Simulation summary

Formula; Space group; Functional; ΔE_f [eV atom⁻¹]
Bi2CaTe4; R-3m; r²SCAN; -0.72
Zr2CN; R-3m; r²SCAN; -1.53
Au4Rb3; Cmcm; r²SCAN+rVV10; -0.27
Cd2MgSe3; Imm2; r²SCAN; -1.00
ordered Cs0.5Rb0.5O3; I4/mcm; r²SCAN+rVV10; -0.71
Ti3Sc4O12; P-1; r²SCAN; -3.61
SnCaAs; P4/nmm; r²SCAN+rVV10; -0.88
AuLaO; P4/nmm; r²SCAN; -2.40
YAgSi; P-62m; r²SCAN; -0.64
Al2SiS; I-42d; r²SCAN; -0.44
MoGeSi; P4/nmm; r²SCAN; -0.31
ordered TbGe0.5Si0.5; Amm2; GGA-PBEsol; -0.92